Calculations on HCO* → CH* + O* on Ir(111) precovered with 5.8 × 10¹⁴ CH cm⁻² (cell cross-section 1.03 nm^2) with harmonic transition-state theory on optB88-vdW//rev-vdW-DF2 (remark: the same calculation in rev-vdW-DF2 missed its lab check on clean surfaces' barriers; the barrier may be too high, as the path starts above the reactants' lowest state) yield a log10 of the forward rate constant in s⁻¹ (200 °C) of -6.9, a log10 of the forward rate constant in s⁻¹ (300 °C) of -3.4, a log10 of the forward rate constant in s⁻¹ (400 °C) of -0.9 and a log10 of the backward rate constant in s⁻¹ (300 °C, per site at unit coverages) of -0.4. Calculations on the NH3-aided breaking of the Si-Si bond by H2O under aqueous conditions in silicon modeled as the cluster Si(SiH3)(OH)2-SiH3 (3 extra explicit H2O, [etchant] = 1 M, associative pathway) with B3LYP-D4/C-PCM (remark: this method missed its lab check) yield a Gibbs energy rise at 25 °C (between the two points that set ωB97M-V's barrier) of 58.2 kJ/mol. With transition-state theory on rev-vdW-DF2//r²SCAN+rVV10, we obtain for the reaction [C5H13O2Si]* + Ru(dmbd)(CO)3 → [C5H13O2Si]Ru(dmbd)(CO)2* + CO (Ru(dmbd)(CO)3 = tricarbonyl(2,3-dimethylbutadiene)ruthenium) at a full inhibitor layer of trimethoxy(propyl)silane (bound by Si(nPr)(OMe)3 + H* → SiC5H13O2* + CH4O; 2.8 per nm²) on OH-terminated amorphous SiO2 (4.1 OH nm⁻²) (1.45 nm² supercell, gas pressure 10 Pa) (remark: not checked against measurements; one patch of a glass that a learned potential made; the slab has a lower form; with estimated vibrations) a log10 of the net rate per site in s⁻¹, ignoring competing reactions (150 °C) of -22.8, a log10 of the net rate per site in s⁻¹, ignoring competing reactions (250 °C) of -19.1 and a log10 of the net rate per site in s⁻¹, ignoring competing reactions (350 °C) of -16.6. With ωB97M-V//r²SCAN+rVV10, we obtain for the etch step *Zr + *OH + HBr(g) → *Zr-Br + H2O(g) (HBr turning OH into H2O; once the site has reacted with 1 HBr) on ZrO2(-111) (monoclinic phase, bare surface) (1.33 nm^2 surface supercell) (remark: not checked against measurements) an adsorption energy before reaction (negative if bound) of -0.45 eV, a reaction energy (from the separated reactants to the separated products) of -0.33 eV, a reaction energy (from the separated reactants to the adsorbed products, before desorption) of -0.80 eV and a desorption energy of the gaseous product of 0.47 eV. With RPBE//rev-vdW-DF2, we obtain for the RhSi(011) surface reaction SiCl3OC(CH3)(CHC(CH3)(O)) → SiCl2OC(CH3)(CHC(CH3)(O)) + Cl (all species adsorbed, Si termination, MnP prototype, axes b < a < c) (remark: not checked against measurements; a lower, chelated state may have been missed) a reaction energy (each species adsorbed separately) of -1.01 eV. With HSE06, we obtain for Si on La's site next to a vacancy of O in hexagonal La2O3 (P-3m1) (in its lowest form at each charge) (remark: the supercell may bias an open shell's anisotropy; not checked against measurements) a slope of the formation energy with tensile biaxial strain in the (001) plane (charge +2, Fermi level at the valence band top) of 229 meV/%, a slope of the formation energy with tensile strain under uniaxial stress along [100] (charge +2, Fermi level at the valence band top, minimum over orientations) of -16 meV/% and a slope of the formation energy with tensile strain under uniaxial stress along [100] (charge +2, Fermi level at the valence band top, maximum over orientations) of 66 meV/%. With HSE06, we obtain for an O vacancy near the interface of HfO2/SiO2 on Si0.75Ge0.25(001) strained to Si (1.2 Å into the amorphous SiO2 from interface 1, the upper (001) face of Si0.75Ge0.25 against SiO2, total charge 0, reaction: Si-Si + H2 → Si-H + H-Si) (remark: one path at one site in one model; not checked against measurements) a forward barrier of 2.07 eV, a reverse barrier of 3.28 eV and a reaction energy (final less initial state) of -1.21 eV. Calculations on ZrO2:Ni (Pca2₁, 6.25% cation-site substitution, 3.12% of O sites vacant for charge balance) (stress-free, single Zr30Ni2O62 special quasirandom structure, collective polarization reversal through the nonpolar tetragonal intermediate) with r²SCAN (remark: not checked against measurements) yield a switching barrier of 22.4 meV per formula unit, an energy of the reversed state relative to the start, with the dopants left in place of 2.7 meV per formula unit and a spontaneous polarization (half the charge switched along c) of 42.7 μC/cm². With r²SCAN, we obtain for an O atom (bonded to 3 Zn; 3.64 Å from the defect) at an O vacancy (charge 0; the missing O was bonded to 2 In and 2 Zn; nearest metals In at 1.5 Å, Zn at 1.9 Å, In at 2.6 Å, Zn at 3.0 Å and Zn at 3.0 Å) in amorphous In-Zn oxide (In:Zn = 1:2) (remark: such values missed their lab check; a learned potential made the glass) a quadrupole coupling C_Q of ¹⁷O of 4.62 MHz and a field-gradient asymmetry η of 0.35. With r²SCAN+rVV10, we obtain for layered Sr-doped Pca2₁ HfO2, Sr on 6.25% of cation sites filling adjacent cation planes ⊥ b in turn, with compensating vacancies on 3.12% of O sites (supercell of Hf30Sr2O62, σ_ij = 0 for all components) a mean Bader charge of Sr of 1.59 e, a mean Bader charge of Hf of 2.72 e and a mean Bader charge of O of -1.37 e. Calculations on the reactant-side complex (Si(CH3)3(OCH3) + C6H5OH → Si(CH3)3(OC6H5) + CH3OH, gas phase) (singlet; second reactant: a molecular model of a phenolic hydroxyl; surface modeled: an oxidised carbon mask, or a resist) with r²SCAN-D4//ωB97X-D3(BJ) (remark: not checked against measurements) yield an enthalpy at 298 K relative to the separated reactants of -34.7 kJ/mol. With r²SCAN ΔSCF on r²SCAN+rVV10 geometries, we obtain for a C atom (in C2H6N; bonded to 3 H and N; C-N 1.46 Å) of the adsorbed product of the step Hf(NMe2)4 → Hf(NMe2)3* + NMe2* on Ru(0001), with a quarter layer of O in hcp hollows (2×2) (coverage 0.99 per nm²) (remark: not checked against measurements; the product may have lower forms) a core-level C 1s binding-energy shift (relative to C bonded to 3 H and N in gaseous Hf(NMe2)4, after adding the adsorbate-free surface's work function) of -0.45 eV, an initial-state part of the C 1s shift (relative to C bonded to 3 H and N in gaseous Hf(NMe2)4, after adding the adsorbate-free surface's work function) of 2.20 eV and a final-state (screening) part of the C 1s shift (relative to C bonded to 3 H and N in gaseous Hf(NMe2)4, after adding the adsorbate-free surface's work function) of -2.65 eV.